Q: What does DFT (r2SCAN) give for Mg2Ag4Zn3 (C2/m)?
A: The nearest neighbours (Zn–Zn) is 2.63 Å, the nearest neighbours (Ag–Zn) is 2.69 Å and the nearest neighbours (Mg–Ag) is 2.76 Å.

Q: What does r²SCAN+rVV10 give for monoclinic potassium mercury hafnium iodide (K2Hg2HfI6) (C2/m)?
A: The nearest neighbours (Hf–I) is 2.85 Å, the nearest neighbours (K–I) is 3.44 Å and the nearest neighbours (Hg–I) is 3.66 Å.

Task: estimate the DFT (r2SCAN) result for monoclinic strontium ytterbium tantalum oxide (Sr2YbTaO6) (P21/c).
Answer: nearest neighbours (Ta–O) 1.99 Å, nearest neighbours (Yb–O) 2.20 Å and nearest neighbours (Sr–O) 2.52 Å

Q: What does r²SCAN+rVV10 give for monoclinic C13H14O5 (P21)?
A: The nearest neighbours (H–O) is 0.98 Å, the nearest neighbours (C–H) is 1.08 Å, the nearest neighbours (C–C) is 1.39 Å and the nearest neighbours (C–O) is 1.40 Å.

Q: What does DFT (r2SCAN) give for PaAgSbN (P4/nmm)?
A: The nearest neighbours (Pa–N) is 2.31 Å, the nearest neighbours (Ag–Ag) is 2.84 Å and the nearest neighbours (Ag–Sb) is 2.87 Å.

Q: What does r²SCAN+rVV10 give for tetragonal PuP2S6 (P42/m)?
A: The nearest neighbours (P–S) is 2.01 Å and the nearest neighbours (Pu–S) is 2.74 Å.

Task: estimate the DFT (r2SCAN) result for tetragonal thorium ruthenium iridium silicide (Th2RuIr3Si4) (P-4m2).
Answer: nearest neighbours (Ir–Si) 2.43 Å, nearest neighbours (Ru–Si) 2.43 Å and nearest neighbours (Th–Si) 3.19 Å

Task: estimate the r²SCAN+rVV10 result for rhombohedral SrBaTeS (R3m).
Answer: nearest neighbours (Sr–S) 3.12 Å, nearest neighbours (Ba–S) 3.21 Å and nearest neighbours (Sr–Te) 3.30 Å